Calculations on Mg$_{2}$Co$_{3}$CuO$_{8}$ in No. 160 with optB88-vdW yield a largest on-site spin moment of 0.418 Bohr magnetons.
With DFT-r2SCAN, we obtain for K$_{3}$Cu$_{2}$O$_{4}$ in No. 63 a largest on-site spin moment of 0.584 Bohr magnetons.
Calculations on SrAgCrTe$_{3}$ in No. 11 with r2SCAN+rVV10 yield a largest on-site spin moment of 3.387 Bohr magnetons.
With DFT-r2SCAN, we obtain for a cadmium substitutional on yttrium (Cd$_\text{Y}$) in scheelite-type yttrium orthovanadate in No. 88 (1 out of 4) a largest on-site spin moment of 0.127 Bohr magnetons.